{"compound": "VSe2", "space_group": "P-3m1", "system": "As substituting for Se, 1 in 18", "method": "PBE+D3(BJ)", "remark": "doubtful", "total magnetic moment per cell [μ_B]": 3.675}
{"compound": "GeN8Si5", "space_group": "I-4, no. 82", "system": "indium substituting for silicon (In_{Si}) (site 2 of 2), 10% In substitution", "method": "PBE+D3(BJ)", "total magnetic moment per cell [μ_B]": 0.999, "maximum local spin moment [μ_B]": 0.082}
{"compound": "AlGa2N3", "space_group": "Cmc21, no. 36", "system": "oxygen substituting for nitrogen (O_{N}) (next to 2 Al and 2 Ga), 16.7% O substitution", "method": "vdW-DF", "remark": "doubtful: the moment doesn't fit the electron count, so bands are partly filled on this k-mesh", "total magnetic moment per cell [μ_B]": 0.508, "maximum local spin moment [μ_B]": 0.106}
{"compound": "Mo2Se3Te", "space_group": "P3m1, no. 156", "system": "bismuth substituting for selenium (Bi_{Se}) (site 2 of 3), 1/12 substitution", "method": "LDA", "remark": "doubtful", "total magnetic moment per cell [μ_B]": 0.003, "maximum local spin moment [μ_B]": 0.000}
{"compound": "BiSbSnTe4", "system": "neutral bismuth antisite on the tin site (Bi_{Sn}) in a sheet, 28-atom supercell", "method": "PBEsol", "remark": "doubtful", "total magnetic moment per cell [μ_B]": 0.002, "maximum local spin moment [μ_B]": 0.001}
{"compound": "Hf2O8TiZr", "space_group": "Pmm2, no. 25", "system": "fluorine substituting for oxygen (F_{O}) (site 2 of 6), 1/16 substitution", "method": "PBE", "total magnetic moment per cell [μ_B]": 1, "maximum local spin moment [μ_B]": 0.679}
{"compound": "HfSe4Zr", "space_group": "I-4m2, no. 119", "system": "neutral hafnium-site vacancy (V_{Hf}), 30-atom supercell", "method": "PBEsol", "remark": "doubtful", "total magnetic moment per cell [μ_B]": 0.187, "maximum local spin moment [μ_B]": 0.017}
{"compound": "SiGe", "space_group": "R3m", "system": "neutral Ge vacancy (next to 1 Ge and 3 Si), 32-atom cell", "method": "PBEsol", "remark": "doubtful", "total magnetic moment per cell [μ_B]": 0.374, "maximum local spin moment [μ_B]": 0.024}
{"compound": "AlGa4InN6", "space_group": "Cm, no. 8", "system": "neutral gallium-site vacancy (V_{Ga}) (site 4 of 4), 36-atom supercell", "method": "revPBE+D3(BJ)", "total magnetic moment per cell [μ_B]": 2.959, "maximum local spin moment [μ_B]": 0.759}
{"compound": "zinc metastannate (ZnSnO3)", "space_group": "C2/m, no. 12", "system": "nitrogen substituting for oxygen (N_{O}) (next to 2 Sn and 1 Zn), 16.7% N substitution", "method": "PW91", "total magnetic moment per cell [μ_B]": 1, "maximum local spin moment [μ_B]": 0.282}
{"compound": "S4Se2Sn3", "space_group": "P-3m1, no. 164", "system": "arsenic substituting for selenium (As_{Se}), 1/8 substitution", "method": "r2SCAN+rVV10", "remark": "doubtful", "total magnetic moment per cell [μ_B]": 0.375, "maximum local spin moment [μ_B]": 0.083}
{"compound": "FeH2O2", "system": "cobalt substituting for iron (Co_{Fe}) in a sheet, 1/7 substitution", "method": "HSE03", "total magnetic moment per cell [μ_B]": 27, "maximum local spin moment [μ_B]": 3.694}
{"compound": "hexagonal Na3Bi", "space_group": "P63/mmc", "system": "neutral Na vacancy (9-fold site), 24-atom cell", "method": "PBE", "remark": "doubtful", "total magnetic moment per cell [μ_B]": 0.474, "maximum local spin moment [μ_B]": 0.080}
{"compound": "zinc-blende CdTe", "space_group": "F-43m", "system": "Mn substituting for Cd, 1 in 16", "method": "RPBE", "total magnetic moment per cell [μ_B]": 5, "maximum local spin moment [μ_B]": 4.548}
{"compound": "MoSSe", "space_group": "P-6m2, no. 187", "system": "arsenic substituting for selenium (As_{Se}), 1/8 substitution", "method": "HSE03", "remark": "doubtful", "total magnetic moment per cell [μ_B]": 0.500, "maximum local spin moment [μ_B]": 0.078}
{"compound": "Al6C3N2", "space_group": "R-3m, no. 166", "system": "neutral aluminum-site vacancy (V_{Al}) (next to 1 C and 3 N), 33-atom supercell", "method": "PBE", "remark": "doubtful", "total magnetic moment per cell [μ_B]": 0.125, "maximum local spin moment [μ_B]": 0.025}